First-principles data

crystal	system	functional	remark	energy with respect to the mean of the two adjacent charge states (positive means this state is never stable) [eV]
amorphous InGaO_x (In/Ga = 1/2)	O vacancy holding two H (charge +1; as H2; the missing O was bonded to 4 Ga; nearest metals Ga at 1.9 Å, Ga at 2.2 Å, Ga at 2.3 Å, Ga at 2.3 Å and Ga at 3.3 Å)	HSE06	not checked against measurements; a learned potential made the glass	2.24
amorphous phase of In-Ga-Zn-O with 1:1:2 cation stoichiometry	O vacancy holding one H (charge 0; as H on metal; the missing O was bonded to 3 In and 1 Zn; nearest metals Zn at 1.9 Å, In at 2.2 Å, In at 2.8 Å, In at 3.4 Å and Zn at 3.8 Å)	HSE06	not checked against measurements; a learned potential made the glass	1.08
amorphous In-Ga-Zn oxide (In:Ga:Zn = 1:4:1)	O vacancy (charge +1; the missing O was bonded to 3 Ga; nearest metals Ga at 1.7 Å, Ga at 1.9 Å, Ga at 2.6 Å, Zn at 3.4 Å and Ga at 3.4 Å)	HSE06	not checked against measurements; a learned potential made the glass	1.86
amorphous Ga-Zn oxide (Ga:Zn = 1:1)	O vacancy (charge +1; the missing O was bonded to 2 Ga and 1 Zn; nearest metals Ga at 1.8 Å, Zn at 2.5 Å, Ga at 2.7 Å, Zn at 3.6 Å and Ga at 3.7 Å)	HSE06	not checked against measurements; a learned potential made the glass	0.66